DFT results

DD-PBE0 on HSE06 geometries predicts that F_{N} in hexagonal GaN (charge +1, spin 1/2, about Cs symmetry, nucleus: Ga with 4 N at 1.94 to 1.95 Å, 3.13 Å from the atom with the most spin, mean of 2 alike) (remark: this charge is never the stable one; the isotropic part lacks core polarization) has a ⁶⁹Ga isotropic hyperfine coupling of 68.6 MHz and a Ga-69 dipolar hyperfine constant A_dip (A∥ = A_iso + 2A_dip) of 2.98 MHz.